Calculated properties

transition-state theory on CCSD(T)//PBE0-D3(BJ) run on gas-phase reaction AsH2(NCO) → AsH + HNCO (remark: not checked against measurements; the products need a change of spin) finished: log10 of the high-pressure rate constant in s⁻¹ (200 °C) = -10.7, log10 of the high-pressure rate constant in s⁻¹ (300 °C) = -6.4, log10 of the high-pressure rate constant in s⁻¹ (400 °C) = -3.4
one-shot HSE06 on r2SCAN+rVV10 orbitals and geometries run on slab model of the orthorhombic Pbcn Hf0.5Zr0.5O2 (100) surface (free-standing, 6 cation layers), indices based on a 4.9 × 5.7 × 5.2 Å unit cell, layered Hf/Zr ordering, 2 adsorbed H2O per face, 30 Å² surface cell (remark: not checked against measurements) finished: energy relative to the bulk monoclinic (P21/c) phase and free H2O at 0 K = 84.9 meV per cation, energy of the crystal that it was cut from relative to the bulk monoclinic (P21/c) phase = 82.2 meV per cation
B2GP-PLYP-D3(BJ)//ωB97X-D3(BJ) run on the gas-phase dissociative ionization e⁻ + HfCl3(dmp) → HfCl2(dmp)⁺ + Cl + 2 e⁻, dmp: 3-dimethylaminopropyl (remark: not checked against measurements) finished: thermochemical threshold energy at 0 K = 10.53 eV
PBE0-D3(BJ) run on gaseous AsCl2(NHtBu) finished: dipole moment = 3.54 D, HOMO energy = -7.52 eV, theoretical HOMO-LUMO gap = 6.27 eV, zero-point energy = 370.8 kJ/mol, standard entropy at 298 K = 441 J/(mol K), harmonic wavenumber of the strongest infrared band = 1256 cm-1
transition-state theory on r2SCAN+rVV10 run on bare Cu(111), reaction HfCp(NMe2)3 → Hf(C5H5)(NMe2)2* + NMe2* (HfCp(NMe2)3 = (cyclopentadienyl)tris(dimethylamido)hafnium) at a full inhibitor layer of 1-hexyne (bound by BuCCH → C6H9* + ½ H2; 6.1 per nm²), 1.48 nm² cell, gas at 10 Pa (remark: not checked against measurements; a surface atom is drawn up, over an unknown barrier; from a constrained structure, not a true saddle; its electronic state is in doubt; the final products' energy is unknown; with estimated vibrations) finished: log10 of the net rate per site in s⁻¹, ignoring competing reactions (150 °C) = -54.0, log10 of the net rate per site in s⁻¹, ignoring competing reactions (250 °C) = -44.8, log10 of the net rate per site in s⁻¹, ignoring competing reactions (350 °C) = -38.5
HSE06 on r2SCAN geometries run on amorphous 1:2:1 indium-gallium-zinc oxide, O atom (bonded to 2 In and 1 Ga; 2.99 Å from the defect) at interstitial H (charge +1; as a hydroxyl; nearest metals In at 2.7 Å, Ga at 2.9 Å, In at 2.9 Å, Ga at 3.2 Å and Ga at 3.3 Å) (remark: such values missed their lab check; a learned potential made the glass; includes a lasting rearrangement of the glass) finished: quadrupole coupling C_Q of ¹⁷O = 5.75 MHz
transition-state theory on HSE06-D3(BJ)//r2SCAN+rVV10 run on β-Si3N4(0001) with 6.0 NH2 and 6.0 NH per nm², reaction N-W(NtBu)2(NMe2)* + NH3 → N-W(NtBu)2(NH2)* + HNMe2 (co-reactant's ligand exchange; following N-H* + W(NtBu)2(NMe2)2 → N-W(NtBu)2(NMe2)* + HNMe2; the grafted W is bonded to one NH of the surface), 1.50 nm² cell (remark: r2SCAN+rVV10 missed its lab check on barriers) finished: log10 of the rate of crossing the barrier in s⁻¹ (from the gas at 1 Torr, per free site, 100 °C) = -8.8, log10 of the rate of crossing the barrier in s⁻¹ (from the gas at 1 Torr, per free site, 200 °C) = -6.7, log10 of the rate of crossing the barrier in s⁻¹ (from the gas at 1 Torr, per free site, 300 °C) = -5.3, log10 of the rate of crossing the barrier in s⁻¹ (from the gas at 1 Torr, per free site, 400 °C) = -4.4, log10 of the rate constant of crossing the barrier in s⁻¹ (from the adsorbed state, 100 °C) = 0.4, log10 of the rate constant of crossing the barrier in s⁻¹ (from the adsorbed state, 200 °C) = 2.9
r2SCAN-D4//ωB97X-D3(BJ) run on the gas-phase oxidative addition Ir(CH2CHCH2)(CO)2 + SiH2Cl2 → Ir(CH2CHCH2)(SiH2Cl)Cl(CO)2 (remark: the same calculation in ωB97M-V missed its lab check on activation energies) finished: activation enthalpy at 298 K (from separated reactants, singlet path) = 55.9 kJ/mol
unimolecular rate theory on r2SCAN-D4//PBE0-D3(BJ) run on gaseous CHICO, at 10 Pa with 100 Pa N2 as the bath gas (remark: the same calculation in ωB97M-V missed its lab check on main-group rates; faster routes may be missing) finished: log10 of an upper bound on the total one-step unimolecular decomposition rate in s⁻¹ (100 °C) = -16.0, log10 of an upper bound on the total one-step unimolecular decomposition rate in s⁻¹ (200 °C) = -10.1, log10 of an upper bound on the total one-step unimolecular decomposition rate in s⁻¹ (300 °C) = -6.3, log10 of an upper bound on the total one-step unimolecular decomposition rate in s⁻¹ (400 °C) = -3.7, temperature at which an upper bound on the total one-step unimolecular decomposition rate reaches 0.01 s⁻¹ = 490 °C
B2GP-PLYP-D3(BJ)//ωB97X-D3(BJ) run on H⁻ + Zn(NH2)⁺ ion-pair channel of gas-phase ZnH(NH2) under electron impact (remark: not checked against measurements) finished: thermochemical threshold energy at 0 K = 10.83 eV
LDA + Kubo-Greenwood on PBEsol geometries run on AuAl2 (Fm-3m, no. 225), random vacancies on the Al sublattice, 5.8 defects per 100 lattice sites, i.e. 9% of the Al sublattice, static lattice, directionally averaged (remark: not checked against measurements; spin-orbit coupling, which is left out, would probably raise it) finished: residual resistivity = 37.6 μΩ cm, residual resistivity per defect concentration = 6.5 μΩ cm per % of sites
DFT-r2SCAN run on GaN (wurtzite), Ca content 25% and Ta content 12.5% of cation sites, σ = 0, Ga30Ca12Ta6N48 SQS (one configuration), homogeneous P reversal, wurtzite → h-BN-like → inverted wurtzite (remark: the same calculation in r2SCAN+rVV10 missed its lab check; real films switch at far lower fields) finished: intrinsic coercive field from the path's steepest slope (forward) = 23.2 MV/cm, intrinsic coercive field from the path's steepest slope (backward) = 23.2 MV/cm
LAK with a full core hole on r2SCAN geometries run on amorphous In-Ga-Zn oxide (In:Ga:Zn = 5:1:6), O atom (neighbours Zn at 1.91 Å (which has 4 O), Zn at 1.95 Å (4 O), Zn at 1.96 Å (5 O), Zn at 2.34 Å (5 O)), defect-free, quenched sample 1, 1 eV broadening, energy scale calibrated to ZnO's measured peak (remark: not checked against measurements; a learned potential made the glass) finished: peak cross-section of the O K-edge absorption (1st of 2 peaks) = 1.04 Mb, peak cross-section of the O K-edge absorption (2nd of 2 peaks) = 0.48 Mb
ωB97M-V//ωB97X-D3(BJ) run on gas-phase dipolar dissociation e⁻ + RuCl2(CO)4 → RuCl2(CO)3⁻ + CO⁺ + e⁻ (remark: not checked against measurements) finished: thermochemical threshold energy at 0 K = 12.65 eV
LDA on r2SCAN+rVV10 geometries run on 5-cation-layer free-standing R3 HfO2(111) slab, indexed on a 5.1 × 5.1 × 5.1 Å cell, in-plane lattice relaxed, with areas as cut, bare, faces named by its polarization as cut (remark: not checked against measurements; the film left that phase as it relaxed, and what it became depends on the search) finished: excess energy per surface area (mean of both faces, relative to the crystal) = 1.134 J/m², energy relative to the bulk monoclinic (P21/c) phase = 494.7 meV per cation, vacuum level at the polarization's positive face minus that at its negative face = -2.18 eV
r2SCAN+rVV10//rev-vdW-DF2 run on Ta(NH2)Br* → Ta(HBr)(NH)* on the N-terminated ε-TaN(10-11) surface (remark: this method puts whole depositions too far uphill) finished: reaction energy (each species adsorbed separately) = 2.30 eV
DFT-PBEsol run on Au (Fm-3m, no. 225), under uniaxial tension along [110], all other stress components relaxed (remark: the same calculation in r2SCAN missed its lab check; so low a stress is rough, and there may be a later peak) finished: ideal tensile strength (first peak of the true stress) = 1.36 GPa
HISS run on oxygen vacancy (V_O) close to the interface between amorphous SiO2 and amorphous InGaZnO4, 1.2 Å into the amorphous InGaZnO4 from interface 2, total charge +2, reaction: H in the O vacancy + H on a nearby anion → the vacancy + H2 (remark: one path at one site in one model; the bonds that change differ from those named; an end point may not be fully relaxed; may include a change elsewhere in the stack; more than one step, with one saddle converged; the reactants have a lower arrangement; not checked against measurements) finished: forward barrier = 0.92 eV
PBE0-D3(BJ) on r2SCAN+rVV10 geometries run on amorphous phase of Si4O5N2, one Cl2 molecule, lowest-energy solute site in one amorphous cell, centred 2.72 Å from the nearest atom of the solute-free host, minimum solute–host separation r(Cl–O) = 2.82 Å (remark: not checked against measurements; a learned potential made the glass; for the intact gas, which may also react with the glass) finished: solution energy (from the free gas, negative if bound) = 0.06 eV
optB88-vdW//rev-vdW-DF2 run on the reaction CoH(PF3)4* → Co(PF3)4* + H* on Co/Si-terminated CoSi(100) (remark: the same calculation in rev-vdW-DF2 missed its lab check; no saddle was found on the path) finished: energy of the proposed path's top above the adsorbed reactant = 0.26 eV, energy of the proposed path's top relative to the gas-phase reactant = -0.69 eV
PBEsol on r2SCAN+rVV10 geometries run on C substituting for N at the 180° domain wall on (10-10) in wurtzite AlN, IDB*-type zigzag wall, +4% biaxial c-plane strain, defect charge -1, wall area per defect 94 Å² (remark: not checked against measurements; uncorrected for its images' field, which can attract the wall) finished: binding energy to the wall (positive if they attract) = 0.054 eV, size of its energy difference between the two domains = 0.000 eV
transition-state theory on r2SCAN+rVV10 run on amorphous TiO2 with 4.1 OH per nm², reaction O-[C4H12NSi]* + MoO2Cl2 → O-MoOCl2(O[C4H12NSi])* at a full inhibitor layer of bis(dimethylamino)dimethylsilane (bound by SiMe2(NMe2)2 + H* → SiC4H12N* + C2H7N; 2.0 per nm²), less one molecule per cell,, 1.46 nm² cell, gas at 10 Pa (remark: not checked against measurements; one patch of a glass that a learned potential made; the product can fall back, so it assumes a further step that takes 1 s; with estimated vibrations) finished: log10 of the net rate per site in s⁻¹, ignoring competing reactions (250 °C) = -2.9, log10 of the net rate per site in s⁻¹, ignoring competing reactions (400 °C) = -5.5, log10 of the net rate per site in s⁻¹, ignoring competing reactions (550 °C) = -7.2
optB88-vdW//rev-vdW-DF2 run on C2H2 adsorbed on Si-terminated CoSi2(111) (remark: the same calculation in rev-vdW-DF2 missed its lab check on binding energies) finished: harmonic free energy of adsorption at 10 Pa (200 °C) = -1.08 eV, harmonic free energy of adsorption at 10 Pa (300 °C) = -0.82 eV, harmonic free energy of adsorption at 10 Pa (400 °C) = -0.56 eV
rev-vdW-DF2 with HSE06 band edges run on zinc-blende GeSi, H interstitial defect, chemical potentials referenced to the elemental phases (remark: not checked against measurements) finished: formation energy with Fermi level in mid gap = 1.24 eV, most stable charge with Fermi level in mid gap = -1 e